We ran PBEsol on Au3Be3LiMn (R3) and found that its E_f is -0.11 eV atom⁻¹.